Computed values

formula & space group & case & theory & remark & ΔE_f [eV] \\
\hline
magnesium vanadium zinc oxide (Mg₆VZnO₈) & P4/mmm & neutral missing oxygen atom (Va_{O}) (next to 5 Mg and 1 Zn), supercell size: 32 atoms, reference: pure elements & HSE06 & - & 6.20 \\
yttrium scandium nitride (YSc₂N) & R3̄m & neutral missing scandium atom (VSc), supercell size: 36 atoms, reference: pure elements & r²SCAN & doubtful: it includes the strain energy of another functional's geometry & 2.69 \\
AgIn₃As₂Se₂ & P4̄m2 & neutral missing arsenic atom (VAs), supercell size: 32 atoms, reference: pure elements & SG4 & - & 2.28 \\
La₂Rh₄CuSn₃ intermetallic & P4̄m2 & neutral interstitial tin (Snᵢ), supercell size: 30 atoms, reference: pure elements & r²SCAN & - & 0.05 \\
nickel hafnium germanide (Ni₂HfGe₂) & I4/mmm & neutral missing nickel atom (VNi), supercell size: 25 atoms, reference: pure elements & PBEsol & - & 0.35 \\
potassium silver chloride (KAgCl₃) & C2/c & neutral interstitial silver (Agᵢ), supercell size: 30 atoms, reference: pure elements & vdW-DF & doubtful: it includes the strain energy of another functional's geometry & -0.43 \\
CuP2O4H4 & P21/c & neutral O vacancy (site 2 of 2), 44-atom cell, from the pure elements & HSE06+D3(BJ) & doubtful: it includes the strain energy of another functional's geometry & 3.85 \\
Rh₄PdAl₅ intermetallic & P4/mmm & neutral missing palladium atom (VPd), supercell size: 40 atoms, reference: pure elements & PBEsol & - & 1.81 \\
LuSi₂TaO₈ & I4̄m2 & neutral missing oxygen atom (VO) (site 2 of 2), supercell size: 36 atoms, reference: pure elements & PBEsol & - & 5.35 \\
indium gallium phosphide (In₅GaP₆) & C222 & neutral interstitial phosphorus (Pᵢ), supercell size: 24 atoms, reference: pure elements & PBEsol & - & 2.97 \\
Hf₃Zr₃CN₅ & P3m1 & neutral missing nitrogen atom (VN) (site 5 of 5), supercell size: 36 atoms, reference: pure elements & PBEsol & - & 3.20 \\
chromium cobalt boride (CrCoB) & Fmmm & neutral missing boron atom (VB), supercell size: 36 atoms, reference: pure elements & r²SCAN & doubtful & 1.63 \\
lanthanum aluminum tantalum oxide (LaAlTa₂O₈) & Cm & neutral interstitial aluminum (Alᵢ), supercell size: 24 atoms, reference: pure elements & optB86b-vdW & doubtful: it includes the strain energy of another functional's geometry & 0.96 \\
Mg4IrPdGe2 & P-6m2 & neutral Mg vacancy (next to 3 Ge, 1 Ir, 4 Mg and 3 Pd), 32-atom cell, from the pure elements & SevenNet-l3i5 (machine-learned potential) & - & -0.11 \\
Sr3Sc2Cu2O5Se2 & I4/mmm & neutral Sc vacancy, 28-atom cell, from the pure elements & PBEsol & - & 11.38 \\
IrZnIn₂ intermetallic & P6₃/mmc & neutral missing indium atom (VIn), supercell size: 32 atoms, reference: pure elements & BEEF-vdW & doubtful: it includes the strain energy of another functional's geometry & -0.79 \\
scandium indium gallium nitride (Sc₃In₃Ga₂N₈) & Cm & neutral missing gallium atom (VGa) (5-fold site), supercell size: 48 atoms, reference: pure elements & MACE-MPA-0+D3(BJ) (machine-learned potential) & - & 1.88 \\
PdNi₃In₆ intermetallic & P3m1 & neutral interstitial carbon (Cᵢ), supercell size: 30 atoms, reference: pure elements & r²SCAN & doubtful & 3.53 \\
copper tin antimonide (Cu₄SnSb) & F4̄3m & neutral antimony antisite on the copper site (SbCu), supercell size: 24 atoms, reference: pure elements & PET-OMat-S (machine-learned potential) & - & 0.96 \\
In6GaP4As3 & P1 & neutral In vacancy (site 1 of 6), 28-atom cell, from the pure elements & HSE06 & doubtful: it includes the strain energy of another functional's geometry & 3.88 \\
Na₃Ba₃PBi₂ & P31m & neutral interstitial phosphorus (Pᵢ), supercell size: 27 atoms, reference: pure elements & SOGGA11 & doubtful: it includes the strain energy of another functional's geometry & 0.72 \\
Ir₃Ni intermetallic & Pmmm & neutral nickel antisite on the iridium site (NiIr) (next to 10 Ir and 2 Ni), 32-atom supercell, Ir-rich conditions & PBEsol & - & 0.28 \\
TiSnS₂Se₂ & P3̄m1 & neutral missing selenium atom (VSe), supercell size: 54 atoms, reference: pure elements & LDA & - & 0.84 \\
CeC3O6H3 & R3m & neutral C vacancy, 26-atom cell, from the pure elements & MACE-MPA-0 (machine-learned potential) & - & 1.21 \\